Simulation summary

## AlN (aluminum nitride), aluminum vacancy adjacent to hydrogen in an interstitial position, charge -1, spin 1/2, about Cs symmetry, nucleus: Al with 4 N at 1.89 to 1.91 Å, 2.8 Å from the atom with the most spin
r2SCAN on HSE06 geometries results
remark: the isotropic part lacks core polarization
isotropic component of the aluminum-27 hyperfine interaction: 3.79 MHz
axial part b of the aluminum-27 hyperfine interaction (A∥ = A_iso + 2b): 0.32 MHz

## θ-Al2O3, nitrogen atom occupying an oxygen lattice site, charge +2, spin 1/2, on the O site with 3 Al at a mean 1.83 Å, about C1 symmetry, nucleus: Al with 3 O at 1.72 to 1.75 Å and 1 N at 1.91 Å, 1.91 Å from the atom with the most spin
HSE06 hybrid DFT results
remark: the isotropic part lacks core polarization
isotropic component of the aluminum-27 hyperfine interaction: -24.2 MHz
axial part b of the aluminum-27 hyperfine interaction (A∥ = A_iso + 2b): 1.38 MHz